DFT results

Within HSE06 on r2SCAN geometries, InSb (F-43m) with Ga replacing 3.12% of the In atoms (4.5×10²⁰ cm⁻³) (periodic array of neutral dopants, at the undoped r2SCAN+rVV10 lattice, no spin-orbit coupling) (remark: this method missed its lab check) is found to have a theoretical dopant-induced band-gap change ΔE$_{g}$ between host-derived band edges of -0.040 eV.
antipolar orthorhombic Pbca Hf$_{0.5}$Zr$_{0.5}$O$_{2}$ (clamped to the polar phase's (101) plane at -2% biaxial strain, in its own lowest orientation, one quasi-random Hf16Zr16O64 cell) was studied in HSE06 on r2SCAN+rVV10 geometries (remark: not checked against measurements), where its top of the occupied states relative to that of the polar orthorhombic Pca2_1 film, anion-aligned equals -0.09 eV and its conduction band minimum relative to that of the polar Pca21 film (aligned at the anions) equals -0.16 eV.
A surface Hf atom (bonded to 5 O and N, and to O of the adsorbate; 1.3 Å below the adsorbate-free surface's top heavy atom) beside intact adsorbed RuO4 on amine-functionalized monoclinic HfO$_{2}$(001) bearing 3.8 bridging NH$_{2}$ and 3.8 bridging OH groups per square nanometer (coverage 0.95 per nm²) was studied in r2SCAN on r2SCAN+rVV10 geometries (remark: the surface is metastable, as it has a lower form), where its ground-state partial charge on Hf from Bader analysis equals 2.60 e and its final-state Bader charge of Hf, including the core-hole charge equals 2.75 e.
Within transition-state theory on r2SCAN+rVV10, a single Sn adatom on the Cu(110) surface (remark: this method missed its lab check on barriers) is found to have a k$_{hop}$,2 per path, second-easiest direction (T = 25 °C) of 5.6e-10 s⁻¹, a k$_{hop}$,2 per path, second-easiest direction (T = 100 °C) of 1.2e-05 s⁻¹, a k$_{hop}$,2 per path, second-easiest direction (T = 250 °C) of 1.1 s⁻¹ and a k$_{hop}$,2 per path, second-easiest direction (T = 400 °C) of 610 s⁻¹.